DFT results

Within HSE06+SOC, electron carriers in Sr2CaSnSe4 (space group #10) is found to have a thermoelectric power (TEP) at 300 K with doping of 1e+18 per cubic centimetre of -406 μV/K, a thermoelectric power (TEP) at 300 K with doping of 1e+19 per cubic centimetre of -229 μV/K, a thermoelectric power (TEP) at 300 K with doping of 1e+20 per cubic centimetre of -128 μV/K and a thermoelectric power (TEP) at 300 K with doping of 1e+21 per cubic centimetre of -38 μV/K. Holes in SnGeO4 (space group I41md) was studied in HSE06+SOC, where its thermoelectric power (TEP) at 300 K with doping of 1e+18 per cubic centimetre equals 541 μV/K, its thermoelectric power (TEP) at 300 K with doping of 1e+19 per cubic centimetre equals 345 μV/K, its thermoelectric power (TEP) at 300 K with doping of 1e+20 per cubic centimetre equals 162 μV/K and its thermoelectric power (TEP) at 300 K with doping of 1e+21 per cubic centimetre equals 49 μV/K. Within HSE06+SOC, electron carriers in CdC2H3PO3·H2O (space group #31) is found to have a thermoelectric power (TEP) at 300 K with doping of 1e+18 per cubic centimetre of -495 μV/K, a thermoelectric power (TEP) at 300 K with doping of 1e+19 per cubic centimetre of -301 μV/K, a thermoelectric power (TEP) at 300 K with doping of 1e+20 per cubic centimetre of -141 μV/K and a thermoelectric power (TEP) at 300 K with doping of 1e+21 per cubic centimetre of -69 μV/K. Within HSE06+SOC, electron carriers in Bi3O3S (space group #148) is found to have a thermoelectric power (TEP) at 300 K with doping of 1e+18 per cubic centimetre of 0 μV/K, a thermoelectric power (TEP) at 300 K with doping of 1e+19 per cubic centimetre of -1 μV/K, a thermoelectric power (TEP) at 300 K with doping of 1e+20 per cubic centimetre of -4 μV/K and a thermoelectric power (TEP) at 300 K with doping of 1e+21 per cubic centimetre of -19 μV/K. Within HSE06+SOC, electron carriers in GeP7 (space group #14) is found to have a thermoelectric power (TEP) at 300 K with doping of 1e+18 per cubic centimetre of -558 μV/K, a thermoelectric power (TEP) at 300 K with doping of 1e+19 per cubic centimetre of -360 μV/K, a thermoelectric power (TEP) at 300 K with doping of 1e+20 per cubic centimetre of -173 μV/K and a thermoelectric power (TEP) at 300 K with doping of 1e+21 per cubic centimetre of -54 μV/K. Electron carriers in Pt2Si (space group #189) was studied in HSE06+SOC, where its thermoelectric power (TEP) at 300 K with doping of 1e+18 per cubic centimetre equals 8 μV/K, its thermoelectric power (TEP) at 300 K with doping of 1e+19 per cubic centimetre equals 8 μV/K, its thermoelectric power (TEP) at 300 K with doping of 1e+20 per cubic centimetre equals 8 μV/K and its thermoelectric power (TEP) at 300 K with doping of 1e+21 per cubic centimetre equals 9 μV/K. Within HSE06+SOC, valence-band holes in ZnBeS2 (space group #122) is found to have a thermoelectric power (TEP) at 300 K with doping of 1e+18 per cubic centimetre of 560 μV/K, a thermoelectric power (TEP) at 300 K with doping of 1e+19 per cubic centimetre of 365 μV/K, a thermoelectric power (TEP) at 300 K with doping of 1e+20 per cubic centimetre of 190 μV/K and a thermoelectric power (TEP) at 300 K with doping of 1e+21 per cubic centimetre of 68 μV/K. Electron carriers in CsAsF6 (space group #148) was studied in HSE06+SOC, where its thermoelectric power (TEP) at 300 K with doping of 1e+18 per cubic centimetre equals -462 μV/K, its thermoelectric power (TEP) at 300 K with doping of 1e+19 per cubic centimetre equals -268 μV/K, its thermoelectric power (TEP) at 300 K with doping of 1e+20 per cubic centimetre equals -102 μV/K and its thermoelectric power (TEP) at 300 K with doping of 1e+21 per cubic centimetre equals -24 μV/K. Electron carriers in InGeSe (space group #166) was studied in r²SCAN+SOC (remark: The undoped crystal's own electrons and holes change the coefficient by 10 μV/K or more up to 10¹⁸ per cm³ at 900 K, and the second set's often at heavier doping and lower temperature too. Those values hang on the gap, and on giving electrons and holes the same relaxation time. r2SCAN usually makes a gap too narrow. HSE06 gives these bands a gap of 0.72 eV), where its thermoelectric power (TEP) at 300 K with doping of 1e+18 per cubic centimetre equals -157 μV/K and its thermoelectric power (TEP) at 300 K with doping of 1e+19 per cubic centimetre equals -51 μV/K. Holes in Tl2CdGeTe4 (space group I-42m) was studied in HSE06+SOC, where its thermoelectric power (TEP) at 300 K with doping of 1e+18 per cubic centimetre equals 419 μV/K, its thermoelectric power (TEP) at 300 K with doping of 1e+19 per cubic centimetre equals 226 μV/K, its thermoelectric power (TEP) at 300 K with doping of 1e+20 per cubic centimetre equals 71 μV/K and its thermoelectric power (TEP) at 300 K with doping of 1e+21 per cubic centimetre equals 29 μV/K. Within r²SCAN+SOC, electrons in Na3Ga(HPO4)(PO4)(OH) (space group C2/m) is found to have a thermoelectric power (TEP) at 300 K with doping of 1e+18 per cubic centimetre of -403 μV/K, a thermoelectric power (TEP) at 300 K with doping of 1e+19 per cubic centimetre of -213 μV/K and a thermoelectric power (TEP) at 300 K with doping of 1e+20 per cubic centimetre of -68 μV/K. Valence-band holes in Ba5ZrN4F2 (space group #38) was studied in HSE06+SOC, where its thermoelectric power (TEP) at 300 K with doping of 1e+18 per cubic centimetre equals 578 μV/K, its thermoelectric power (TEP) at 300 K with doping of 1e+19 per cubic centimetre equals 380 μV/K, its thermoelectric power (TEP) at 300 K with doping of 1e+20 per cubic centimetre equals 183 μV/K and its thermoelectric power (TEP) at 300 K with doping of 1e+21 per cubic centimetre equals 60 μV/K. Within r²SCAN+SOC, electron carriers in orthorhombic perovskite BaHfS3 is found to have a thermoelectric power (TEP) at 300 K with doping of 1e+18 per cubic centimetre of -430 μV/K, a thermoelectric power (TEP) at 300 K with doping of 1e+19 per cubic centimetre of -254 μV/K, a thermoelectric power (TEP) at 300 K with doping of 1e+20 per cubic centimetre of -139 μV/K and a thermoelectric power (TEP) at 300 K with doping of 1e+21 per cubic centimetre of -41 μV/K. Within r²SCAN+SOC, valence-band holes in TlIn3S5 (space group #12) is found to have a thermoelectric power (TEP) at 300 K with doping of 1e+18 per cubic centimetre of 610 μV/K, a thermoelectric power (TEP) at 300 K with doping of 1e+19 per cubic centimetre of 412 μV/K, a thermoelectric power (TEP) at 300 K with doping of 1e+20 per cubic centimetre of 214 μV/K and a thermoelectric power (TEP) at 300 K with doping of 1e+21 per cubic centimetre of 62 μV/K. Within HSE06+SOC, electron carriers in Sr3Al3Ge2SbO14 (space group #150) is found to have a thermoelectric power (TEP) at 300 K with doping of 1e+18 per cubic centimetre of -385 μV/K, a thermoelectric power (TEP) at 300 K with doping of 1e+19 per cubic centimetre of -196 μV/K and a thermoelectric power (TEP) at 300 K with doping of 1e+20 per cubic centimetre of -60 μV/K. Within HSE06+SOC, electron carriers in HfZrON2 (space group #107) is found to have a thermoelectric power (TEP) at 300 K with doping of 1e+18 per cubic centimetre of -496 μV/K, a thermoelectric power (TEP) at 300 K with doping of 1e+19 per cubic centimetre of -299 μV/K, a thermoelectric power (TEP) at 300 K with doping of 1e+20 per cubic centimetre of -112 μV/K and a thermoelectric power (TEP) at 300 K with doping of 1e+21 per cubic centimetre of -14 μV/K. Electrons in Zr(HPO3)2 (space group P-3) was studied in r²SCAN+SOC, where its thermoelectric power (TEP) at 300 K with doping of 1e+18 per cubic centimetre equals -545 μV/K, its thermoelectric power (TEP) at 300 K with doping of 1e+19 per cubic centimetre equals -348 μV/K, its thermoelectric power (TEP) at 300 K with doping of 1e+20 per cubic centimetre equals -168 μV/K and its thermoelectric power (TEP) at 300 K with doping of 1e+21 per cubic centimetre equals -57 μV/K. Within r²SCAN+SOC, electron carriers in CdSnSbAs (space group #24) (remark: The undoped crystal's own electrons and holes change the coefficient by 10 μV/K or more up to 10¹⁸ per cm³ at 300 K, up to 10¹⁹ at 600 K and up to 10¹⁹ at 900 K, and the second set's often at heavier doping and lower temperature too. Those values hang on the gap, and on giving electrons and holes the same relaxation time. r2SCAN usually makes a gap too narrow. HSE06 gives these bands a gap of 0.01 eV) is found to have a thermoelectric power (TEP) at 300 K with doping of 1e+18 per cubic centimetre of -85 μV/K, a thermoelectric power (TEP) at 300 K with doping of 1e+19 per cubic centimetre of -70 μV/K and a thermoelectric power (TEP) at 300 K with doping of 1e+20 per cubic centimetre of -48 μV/K. Holes in IrSbS4 (space group C2/m) was studied in HSE06+SOC, where its thermoelectric power (TEP) at 300 K with doping of 1e+18 per cubic centimetre equals 613 μV/K, its thermoelectric power (TEP) at 300 K with doping of 1e+19 per cubic centimetre equals 418 μV/K, its thermoelectric power (TEP) at 300 K with doping of 1e+20 per cubic centimetre equals 246 μV/K and its thermoelectric power (TEP) at 300 K with doping of 1e+21 per cubic centimetre equals 125 μV/K. Valence-band holes in KAlAs2O7 (space group #2) was studied in HSE06+SOC (remark: The holes are so heavy that they may hop rather than move in bands, which the calculation assumes), where its thermoelectric power (TEP) at 300 K with doping of 1e+18 per cubic centimetre equals 713 μV/K, its thermoelectric power (TEP) at 300 K with doping of 1e+19 per cubic centimetre equals 515 μV/K, its thermoelectric power (TEP) at 300 K with doping of 1e+20 per cubic centimetre equals 317 μV/K and its thermoelectric power (TEP) at 300 K with doping of 1e+21 per cubic centimetre equals 126 μV/K. Valence-band holes in Ag3TaS4 (space group #215) was studied in r²SCAN+SOC, where its thermoelectric power (TEP) at 300 K with doping of 1e+18 per cubic centimetre equals 542 μV/K, its thermoelectric power (TEP) at 300 K with doping of 1e+19 per cubic centimetre equals 350 μV/K, its thermoelectric power (TEP) at 300 K with doping of 1e+20 per cubic centimetre equals 193 μV/K and its thermoelectric power (TEP) at 300 K with doping of 1e+21 per cubic centimetre equals 76 μV/K. Within r²SCAN+SOC, holes in α-Ta2C (space group P-3m1) (remark: The undoped crystal's own electrons and holes change the coefficient by 10 μV/K or more up to 10²¹ per cm³ at 300 K, up to 10²¹ at 600 K and up to 10²¹ at 900 K, and the second set's often at heavier doping and lower temperature too. Those values, of which some even have their sign reversed, hang on the overlap, and on giving electrons and holes the same relaxation time. r2SCAN can close a real gap. HSE06 gives these bands no gap) is found to have a thermoelectric power (TEP) at 300 K with doping of 1e+18 per cubic centimetre of -27 μV/K, a thermoelectric power (TEP) at 300 K with doping of 1e+19 per cubic centimetre of -27 μV/K, a thermoelectric power (TEP) at 300 K with doping of 1e+20 per cubic centimetre of -27 μV/K and a thermoelectric power (TEP) at 300 K with doping of 1e+21 per cubic centimetre of -31 μV/K. Valence-band holes in MgIn2Se2S2 (space group #166) was studied in r²SCAN+SOC, where its thermoelectric power (TEP) at 300 K with doping of 1e+18 per cubic centimetre equals 702 μV/K, its thermoelectric power (TEP) at 300 K with doping of 1e+19 per cubic centimetre equals 504 μV/K, its thermoelectric power (TEP) at 300 K with doping of 1e+20 per cubic centimetre equals 311 μV/K and its thermoelectric power (TEP) at 300 K with doping of 1e+21 per cubic centimetre equals 128 μV/K. Electrons in BaAg2SnS4 (space group I222) was studied in HSE06+SOC, where its thermoelectric power (TEP) at 300 K with doping of 1e+18 per cubic centimetre equals -347 μV/K, its thermoelectric power (TEP) at 300 K with doping of 1e+19 per cubic centimetre equals -163 μV/K and its thermoelectric power (TEP) at 300 K with doping of 1e+20 per cubic centimetre equals -46 μV/K.